First-principles data

According to r2SCAN meta-GGA, a neutral missing Hf atom (8-fold site) in Hf5Si4 in #162 (54-site supercell) has a density of electronic states g(E) within roughly 0.4 eV on either side of the Fermi level of 0.433 states/eV per atom.
According to DFT (PBEsol), a neutral missing Ge atom (site 11 of 14) in ordered Sn0.125Ge0.875 in #6 (32-site supercell) has a density of electronic states g(E) within roughly 0.4 eV on either side of the Fermi level of 0.209 states/eV per atom.
At the r2SCAN meta-GGA level, a Ru atom occupying a Rh lattice site in SrRh2O6 in #162 (site fraction 1/6) (remark: doubtful: the cell isn't fully relaxed) shows a density of electronic states g(E) within roughly 0.4 eV on either side of the Fermi level of 0.400 states/eV per atom, a spin polarization around the Fermi energy of -48.75 %, a net spin magnetization integrated over the cell of 6.998 μB and a maximum atom-resolved spin moment of 1.089 μB.
At the GFN1-xTB (tight binding) level, TiMo3S2Se6 in #8 (remark: doubtful: it relaxed to a cell whose proportions differ from the given one's by over 8%) shows a density of electronic states g(E) within roughly 0.4 eV on either side of the Fermi level of 0.436 states/eV per atom.
According to DFT-LDA, Sr3NbAl2O9 in #164 has a density of electronic states g(E) within roughly 0.4 eV on either side of the Fermi level of 0.342 states/eV per atom.
According to HSE06 hybrid DFT, neutral Sc on the Pt site in Sc3PtC in #74 (30-site supercell) has a density of electronic states g(E) within roughly 0.4 eV on either side of the Fermi level of 0.485 states/eV per atom.
At the DFT (PBEsol) level, Ca substituting for Sr (site 2 of 2) in Sr2CuSi in R3m (1 in 26) shows a density of electronic states g(E) within roughly 0.4 eV on either side of the Fermi level of 0.682 states/eV per atom.
At the HSE06 hybrid DFT level, an Ag atom occupying an Au lattice site in Ni2AuIn in #123 (site fraction 1/8) (remark: doubtful: the average over energy may be far from the value at the Fermi level itself, and can even change the other way) shows a density of electronic states g(E) within roughly 0.4 eV on either side of the Fermi level of 0.256 states/eV per atom.